DFT results

formula	space group	system	functional	remark	result
β-silicon nitride	P63/m	Bi at the Si position (Bi_{Si}), charge 0, spin 1/2, about Cs symmetry, nucleus: Bi with 4 N at 2.09 to 2.11 Å, part of the defect, 2.11 Å from the atom with the most spin	DFT-HSE06	this charge is never the stable one; the isotropic part lacks core polarization	bismuth-209 hyperfine principal value, smallest by magnitude 24802 MHz; ²⁰⁹Bi hyperfine coupling, principal component of middle absolute value 24882 MHz; ²⁰⁹Bi hyperfine tensor eigenvalue largest in magnitude 24954 MHz
product complex for the gas-phase abstraction reaction NbCl5 + GeH3 → NbCl4 + GeH3Cl	-	in the doublet electronic state	ωB97M-V//ωB97X-D3(BJ)	not checked against measurements	enthalpy change from the free reactants at 298 K -174.3 kJ mol⁻¹
first transition state for Si–O bond cleavage in SiF3-OSiH3 (SiO2 cluster model) by HF in water	-	1 further explicit water, etchant at 1 mol/L, associative path; at this point: Si-F forms and H transfer	B3LYP-D4/C-PCM	-	Si(central)–O(leaving) bond length 1.603 Å; modulus of the imaginary frequency ωi 252 cm-1; d(Si–F) of the forming bond 2.144 Å; angle between the forming bond and the leaving-group bond 84 degrees
zinc-blende gallium arsenide	-	pair made of O at the As position and S at the As position (O_{As}–S_{As}), charge +1, spin 1/2, about Cs symmetry, nucleus: As with 4 Ga at 2.45 to 2.46 Å, 6.23 Å from the atom with the most spin, mean of 2 alike	DFT-HSE06	this charge is never the stable one	atomic spin population (Voronoi partitioning) 0.018 electrons; atomic s spin population ρs (PAW sphere) 0.002 electrons; atomic p spin population ρp (PAW sphere) 0.009 electrons
Pd adatom on Ru(0001)	-	-	r2SCAN+rVV10	this method missed its lab check on metal adatoms	adsorption energy relative to the free atom (negative = bound) -4.112 eV
In2O3(111) (bixbyite, Ia-3, fluorinated surface, 3.4 F/nm²)	-	ligand transfer F* + AlCl(CH3)2 → Cl* + AlF(CH3)2, which hands Cl to a top In atom (originally bonded to 3 O and 3 F), 1.78 nm² surface cell	r2SCAN+rVV10	this method missed its lab check on barriers; a higher saddle may lie on the way; a lower path may exist; the saddle may be that of another motion	transition-state energy relative to the separated reactants -1.05 eV; activation energy of the reverse reaction, measured from the adsorbed products 1.83 eV
molybdenum monocarbide (MoC)	P-6m2	Rh_{i} diffusion	DFT-r2SCAN	-	QTAIM (Bader) net atomic charge of Rh at the saddle point -0.37 e; transition-state rhodium magnetic moment 0 μB; defect relaxation volume in the saddle-point configuration 20.3 Å³; shortest Rh-C interatomic distance at the saddle point 2.02 Å; shortest Rh-Mo interatomic distance at the saddle point 2.31 Å
zinc-doped Si3Ge (P-4m2) containing 7.5×10²⁰ cm⁻³ of substitutional Zn_Si (2.08% of that sublattice)	-	ordered alloy, neutral dopants (periodic supercell), site neighbored by 2 Si and 2 Ge, pristine r2SCAN lattice, site symmetry mm2, spin-orbit coupling excluded	TASK on r2SCAN geometries	not checked against measurements; another form is close in energy, and other methods may prefer it; the Fermi level is uncertain	Fermi level position below the valence band maximum 0.392 eV; E_CBM − EF 0.977 eV
InGaZnO4 (R3m) with B on 6.25% of the Zn sites (7.7×10²⁰ cm⁻³)	-	crystal with Ga and Zn in separate layers, periodic array of neutral dopants, at the undoped r2SCAN lattice, site symmetry m, no spin-orbit coupling	LAK on r2SCAN geometries	the same calculation in HSE06 missed its lab check; another form is close in energy, and other methods may prefer it	conductivity effective mass along c (pristine host, rigid-band model, same electron density) 0.400 m_e; optical effective mass perpendicular to the c axis (undoped host, rigid bands, same electron concentration) 0.391 m_e
silicon carbide (SiC)	P63mc	interstitial B at the threading edge (a-type) dislocation, polytype 4H, 1/3⟨11-20⟩(1-100) slip system, ξ = [0001], minimum-energy core among those found, linear defect density of 1 per 10.1 Å	DFT-r2SCAN	-	dNN(B), bulk, q = +1 1.74 Å; Löwdin atomic charge on B in the bulk (q = +1) -0.25 e
wurtzite GaN	P63mc	Zn on Ga's site next to interstitial Be, charge +1, Cs symmetry, local vibrational mode: the 2nd highest of 7	DFT-r2SCAN	may lie within the host's longitudinal optical band	fraction of the mode's kinetic energy localized on the defect's Be atom 0.36; fraction of the mode's kinetic energy on an N atom 1.65 Å from the defect's Be (larger fraction of 2 such atoms) 0.20; fraction of the mode's kinetic energy on an N atom 1.65 Å from the defect's Be (smaller fraction of 2 such atoms) 0.20; angle of the mode eigenvector to the crystallographic c axis at the defect's beryllium atom 88 degrees
Mo(110), with half a layer of O in threefold hollows (2×1)	-	N atom (in C9H24N3Zr; bonded to 2 C and Zr, and to 2 Mo of the surface) of reacted Zr(NEtMe)4 (split into C9H24N3Zr (on Mo and O) and C3H8N (on Mo)), coverage 0.55 per nm²	r2SCAN on r2SCAN+rVV10 geometries	other products may be lower	atoms-in-molecules (AIM) charge on N in the ground state -1.26 e; N Bader charge (core-hole state, incl. hole charge) -1.20 e; increase in the adsorbate's Bader electron population with the core hole (an overestimate of the charge transfer) 0.55
underdense amorphous InGaZnO4 of density 5.24 g/cm³	-	O atom (bonded to 2 In and 1 Ga; to 3 In and 1 Ga without the defect; 3.14 Å from the defect) at an O vacancy with one H 3.1 Å away (charge -1; as H on metal; the missing O was bonded to 1 In, 2 Ga and 1 Zn; the metals nearest to the vacant site are Zn at 1.6 Å, In at 2.0 Å, Ga at 2.3 Å, In at 3.2 Å and Ga at 3.4 Å)	DFT-r2SCAN	not checked against measurements; a learned potential made the glass; it may ionize in a larger cell; metals trap two of the electrons, and in HSE06 such forms are almost never as stable as charge +1; without the cell's charged background, about 0.2 eV higher per unit of positive charge; with the core hole its sign may differ	O 1s binding energy shift in the initial-state approximation, relative to the O mean in the pristine film 0.14 eV; defect-induced initial-state shift in the O 1s binding energy of the same atom 0.04 eV
S/TiN(100) with 5.6 S atoms nm⁻² adsorbed on the originally clean surface	-	reaction S(g) → S(surface), 0.71 nm² surface cell	RPBE//r2SCAN+rVV10	not checked against measurements; a rebuilt layer, which a real surface needn't reach	mean energy change of the reaction on going from zero to this coverage -3.30 eV
tungsten disilicide (WSi2)	I4/mmm	interstitial vanadium diffusion	DFT-r2SCAN	not checked against measurements; may not be converged with the cell's size	highest saddle-point energy along the V diffusion path relative to bulk V 7.52 eV
the reaction Al(iPr-amd)I2* → Al(iPr-amd)I* + I* on Al/Cu-terminated θ-CuAl2(101)	-	iPr-amd: N,N'-diisopropylacetamidinate	RPBE//rev-vdW-DF2	this method puts whole depositions too far uphill	reaction energy at infinite separation of the adsorbed species -0.57 eV
antipolar o-HfO2 (Pbca) with 18.8% Eu cation substitution compensated by 4.69% vacancies on the O sublattice	-	relaxed lattice parameters and positions (zero stress), one Hf26Eu6O61 SQS, no configurational averaging	DFT-r2SCAN	not checked against measurements; the polar phase is strongly distorted; a more distorted form of the stress-free polar phase is lower; a more distorted form of the stress-free antipolar phase is lower	energy difference from the polar Pca2_1 phase, E − E(Pca2_1) -24.6 meV per formula unit
NaCl-type MgO with 4 Sc on Mg sites and 2 vacant Mg sites in 16 formula units	-	minimum-energy configuration among those sampled, fully optimized, C2/m symmetry, a ≤ b ≤ c in pseudocubic notation	r2SCAN+rVV10	not checked against measurements	unit cell parameter a 4.256 Å; lattice constant b 4.256 Å; c-axis length 4.259 Å; formula-unit volume 19.28 Å³; maximum deviation from 90° of the angles between lattice vectors 0.4 degrees
Pt(111)/w-Al0.67Sc0.33N(0001)/Pt(111) capacitor in short circuit	-	8 cation planes thick, ordered alloy with zigzag chains of the rarer cation, fcc Pt strained to fit the film, abrupt single-domain model, polarized from bottom to top, with one added N atom in the layer of cation plane 7 from the bottom, one per 55 Å², neutral cell, planes counted from the interface that the polarization points away from	r2SCAN+rVV10	not checked against measurements	out-of-plane polar cation–anion displacement in cation layer 7 0.63 Å; out-of-plane polar cation–anion displacement in cation layer 8 0.52 Å
α-cristobalite SiO2(101) with a single-silanol density of 4.9 nm⁻²	-	band of the antisymmetric deformation of CH3 bonded to N (12 modes per cell) at the reacting site after the step Al-O-H* + Hf(NMe2)4 → Al-O-Hf(NMe2)3* + HNMe2 (earlier: AlMe3 monomer binds at O-H and loses Me as CH4, then H2O replaces the grafted group's Me with OH, releasing CH4 (twice)), cell area 1.6 nm²	r2SCAN+rVV10	such values missed their lab check in r2SCAN+rVV10; the product may have lower forms	harmonic vibrational frequency of the band's lowest mode 1451 cm-1; max. harmonic freq. in the band 1510 cm-1
non-crystalline Ga-Zn oxide of metal composition Ga:Zn = 5:1	-	O atom (bonded to 2 Ga and 1 Zn; 1.72 Å from the defect) at an O vacancy holding two H (charge +2; as one H on metal and a hydroxyl; the missing O was bonded to 3 Ga; nearest metals Ga at 1.9 Å, Ga at 2.0 Å, Ga at 2.1 Å, Zn at 3.0 Å and Ga at 3.1 Å)	DFT-r2SCAN	such values missed their lab check; a learned potential made the glass	¹⁷O quadrupolar coupling constant C_Q 4.31 MHz; EFG asymmetry parameter η 0.87
aqueous Si(OH)3-Ge(GeH3)3 + HF2⁻ reaction (Si–Ge cleavage, SiGe cluster model)	-	plus 3 explicit H2O, etchant conc. 1 M, proceeding associatively	ωB97M-V/SMD//B3LYP-D4	this method missed its lab check; ωB97M-V's barriers for Ge and SiGe are far above those from measured etch rates	in vacuo electronic energy contribution to the free energy of activation at 25 °C -110.6 kJ mol⁻¹; implicit solvation contribution to the free energy barrier at 25 °C 87.5 kJ mol⁻¹; zero-point correction to the Gibbs free energy barrier at 25 °C 15.1 kJ mol⁻¹; thermal contribution to the activation enthalpy (excluding zero-point energy) at 25 °C -2.6 kJ mol⁻¹; −TΔS contribution to ΔG‡ at 25 °C 61.3 kJ mol⁻¹
cristobalite-like germanium diselenide	I-42d	interstitial P (P_{i})	DD-RSH-CAM	the guest may have taken a host atom's site	minimum P–Se interatomic distance in charge state +1 2.23 Å
single P atom adsorbed on clean orthorhombic NiSi(010) (Pnma axes, b shortest)	-	-	r2SCAN+rVV10	not checked against measurements; probably depends on the cell's size; the thin slab distorts; the surface is metastable, as it has a lower form	adsorption energy relative to the free atom (negative = bound) -4.892 eV
wurtzite ZnO alloyed with Ca at 8.33% of the cation sites	-	(0001) film under -2% biaxial strain, one quasirandom Zn44Ca4O48 supercell, lowest of the unconstrained polarization-reversal paths found, 48 f.u. reversed	r2SCAN+rVV10	-	cell volume per cation at the saddle point 24.29 Å³; transition-state c/a ratio 1.703; calculated band-gap energy (at the transition state) 1.38 eV
bare (110)-oriented copper surface	-	surface Cu atom (bonded to 7 Cu, and to Cl of the adsorbate; 0.1 Å above the adsorbate-free surface's top heavy atom; one of 4 alike) beside the adsorbed product of the step MoCl5 → MoCl4* + Cl*, at a coverage of 0.93/nm²	r2SCAN+rVV10	the product may have lower forms	lower end of the Cu–Cu bond-length range 2.48 Å; upper end of the Cu–Cu bond-length range 2.55 Å; substrate–adsorbate bond distance d(Cu–Cl) 2.45 Å
the reaction Ti(CH3)Cl3* → TiCl3* + CH3* on Si-terminated C54-TiSi2(111) precovered with 10.3 Cl per nm²	-	1.36 nm² cell	harmonic transition-state theory on r2SCAN+rVV10//rev-vdW-DF2	the same calculation in rev-vdW-DF2 missed its lab check on clean surfaces' barriers; the surface itself rearranges; the layer rearranges into a lower form than its reference; it may split as it lands; the layer has a lower arrangement that the search missed; counts from the reactant's rearranged layer; may include a further rebuilding of the surface; may be too fast, as any rise to the separated fragments isn't counted	log10 kf(200 °C) in s⁻¹ -1.0; log10 kf(300 °C) in s⁻¹ 1.3; log10 kf(400 °C) in s⁻¹ 2.8
Al0.25Ga0.75N with Si3N4 films on its polar faces	-	N atom (bonded to 4 Ga at 1.93 to 1.97 Å; 2.3 Å from the defect's centre; 3.8 Å into the Al0.25Ga0.75N from the interface at the metal face (0001) of Al0.25Ga0.75N) at interstitial H (charge -1; 5.1 Å into the Al0.25Ga0.75N from the interface at the metal face (0001) of Al0.25Ga0.75N) in a stack	HSE06 ΔSCF	atoms' shifts narrowly missed their lab check; one small model of the interface	ΔEB(N 1s) relative to the same atom in the defect-free system -0.59 eV
one N atom on unsupported monolayer graphene containing a six-atom ring vacancy with substitutional O at its 6 edge sites	-	at the energetically deepest site	r2SCAN+rVV10	bonds of the sheet break open; new bonds form within the sheet	absolute height relative to the sheet midplane 0.17 Å; AIM atomic charge q(N) -1.16 e; magnetic moment in the PAW sphere of N 0.22 μB; nearest-neighbor distance from guest N to sheet C 1.32 Å; max. atomic displacement (sheet) 2.38 Å; total spin magnetic moment 1 μB
non-crystalline In-Zn oxide of metal composition In:Zn = 1:2	-	In atom (bonded to 6 O; 3.71 Å from the defect) at interstitial H (charge -1; as H on metal; nearest metals Zn at 1.6 Å, Zn at 1.7 Å, In at 2.8 Å, Zn at 2.8 Å and Zn at 3.3 Å)	LAK on r2SCAN geometries	such values missed their lab check, which had only other elements; a learned potential made the glass; usually not the lowest form at this charge	¹¹⁵In NQCC (C_Q) 198 MHz
clean InP(110) slab	-	surface In atom (bonded to 3 P, and to Cl of the adsorbate; 0.3 Å below the adsorbate-free surface's top heavy atom) beside reacted SiHCl3 (split into Cl2HSi (on P) and Cl (on In)), at a coverage of 0.68/nm²	r2SCAN ΔSCF on r2SCAN+rVV10 geometries	its lab check passed, but had no case like this; its calibration, in a metal, may not carry over; other products may be lower	In 3d5/2 binding energy (referenced to the vacuum level of the adsorbate-free surface, calibrated to one measured line) 449.31 eV
amorphous In-Ga oxide (In:Ga = 1:5)	-	O atom (bonded to 2 In and 2 Ga; 2.95 Å from the defect) at interstitial H (charge +1; as a hydroxyl; nearest metals Ga at 2.4 Å, Ga at 2.6 Å, Ga at 2.7 Å, In at 2.8 Å and In at 2.9 Å)	DFT-r2SCAN	not checked against measurements; a learned potential made the glass; without the cell's charged background, about 0.2 eV higher per unit of positive charge; with the core hole its sign may differ	O 1s binding energy shift in the initial-state approximation, relative to the O mean in the pristine film 0.53 eV; defect-induced initial-state shift in the O 1s binding energy of the same atom -0.11 eV